compound & system & theory & remark & smallest-magnitude principal value of the ⁶⁹Ga hyperfine tensor [MHz] & intermediate-magnitude principal value of the ⁶⁹Ga hyperfine tensor [MHz] & ⁶⁹Ga principal hyperfine coupling constant (largest in magnitude) [MHz] \\
\hline
alpha-GaN & Ca_{Ga} defect, charge 0, spin 1/2, about Cs symmetry, nucleus: Ga with 4 N at 1.93 to 1.95 Å, 3.38 Å from the atom with the most spin & hybrid DFT (HSE06) & the isotropic part lacks core polarization & -10.2 & -11.6 & -12.0 \\